Calculations on monoclinic C<sub>16</sub>H<sub>18</sub>O<sub>8</sub>Zn (space group C2) with DFT-HSE06 yield a theoretical band-gap energy of 4.87 eV.
With DFT-HSE06, we obtain for monoclinic As<sub>2</sub>MoO<sub>7</sub> (space group P2<sub>1</sub>/c) a theoretical band-gap energy of 3.77 eV.
Calculations on RbKAuP (space group P21/m) with DFT-HSE06 yield a theoretical band-gap energy of 1.46 eV.
Calculations on rhombohedral CrGaO<sub>6</sub>V<sub>2</sub> (space group R3) with DFT-HSE06 yield a theoretical band-gap energy of 2.61 eV.
Calculations on NiSnOS (space group P-1) with DFT-HSE06 yield a theoretical band-gap energy of 1.53 eV.
With DFT-HSE06, we obtain for In2CrSnCl6 (space group P-1) a theoretical band-gap energy of 2.49 eV.
With DFT-HSE06, we obtain for orthorhombic Ba<sub>4</sub>NiO<sub>8</sub>Sb (space group Cmmm) a theoretical band-gap energy of 2.04 eV.
Calculations on tetragonal As<sub>2</sub>DyGdO<sub>2</sub>Zn<sub>2</sub> (space group P4mm) with DFT-HSE06 (remark: 4f levels left out) yield a theoretical band-gap energy of 1.75 eV.
Calculations on monoclinic Cr<sub>2</sub>Na<sub>3</sub>P<sub>3</sub>S<sub>12</sub> (space group P2<sub>1</sub>/c) with DFT-r2SCAN yield a theoretical band-gap energy of 2.15 eV.
With r2SCAN+rVV10, we obtain for tetragonal I<sub>2</sub>O<sub>2</sub>W (space group P4/mmm) a theoretical band-gap energy of 0.00 eV.
With DFT-HSE06, we obtain for rhombohedral Cl<sub>6</sub>LaLiNa<sub>2</sub> (space group R3) a theoretical band-gap energy of 6.58 eV.
With DFT-HSE06, we obtain for rhombohedral MoO<sub>12</sub>Rb<sub>2</sub>Ta<sub>3</sub> (space group R-3m) a theoretical band-gap energy of 0.00 eV.